First-principles data

crystal & space group & case & functional & remark & vacuum work function [eV] \\
\hline
Sc-Ag-Ga compound Sc2AgGa2 & P4/mbm, tetragonal & (100) facet, film thickness 10.1 Å & DFT-r2SCAN & - & 3.71 \\
Zr3Ni4Si2 (zirconium nickel silicide) & P-62m, hexagonal & (10-10) facet, film thickness 5.4 Å & DFT-PBEsol & - & 3.69 \\
Pd-Ag-Cu compound Pd2AgCu3 & P4/mmm, tetragonal & (101) facet, film thickness 5.7 Å & TM & - & 4.60 \\
Ba2PtAuAl4 & - & (010) film, about 8 Å thick (on the ordered crystal's own axes), with Ga for the outermost Al & GAM & - & 3.53 \\
HfAlC2 (hafnium aluminum carbide) & P4/mmm, tetragonal & (110) facet, film thickness 9.0 Å & MGGAC & - & 4.47 \\
Y3Sn7 & Cmmm & (100) surface, 6.5 Å film & r2SCAN+rVV10 & - & 3.96 \\
Ag-Cu-Zn compound Ag4CuZn5 & P4/mmm, tetragonal & (110) facet, film thickness 8.4 Å & r2SCAN+SOC & - & 4.48 \\
Y-Rh compound Y3Rh & Pnma, orthorhombic & (100) facet, film thickness 7.1 Å & DFT-PBEsol & - & 3.16 \\
Nb-W-Mo compound Nb4W3Mo2 & P-3m1, trigonal & (10-10) facet, film thickness 15.6 Å & r2SCAN+SOC & - & 3.94 \\
Mg-Zn-Ga compound MgZnGa & C2/m, monoclinic & (001) facet, film thickness 14.8 Å & DFT-HSE06 & - & 3.74 \\
Sc-In-Ga compound Sc5In4Ga & P4/mmm, tetragonal & (110) facet, film thickness 9.0 Å & r2SCAN+SOC & - & 3.78 \\
SrMgAg & - & (100) film, about 8 Å thick (on the ordered crystal's own axes) & DFT-HSE06 & - & 3.27 \\
Y4SiAs2Se(100) slab & I-4m2, tetragonal & film thickness 5.7 Å & DFT-r2SCAN & - & 3.82 \\
TmFe4Si2 (thulium iron silicide) & P42/mnm, tetragonal & (100) facet, film thickness 6.9 Å & DFT-PBEsol & - & 4.64 \\
HgAsP(11-20) slab & R3m, rhombohedral & film thickness 20.3 Å & DFT (LDA) & doubtful: the cells may differ in a second way, such as a distortion that only some of them made, so their differences needn't come from the stated change & 5.12 \\
Sc-Hf-Cu compound ScHfCu & I4mm, tetragonal & (110) facet, film thickness 4.4 Å & BLYP & - & 2.51 \\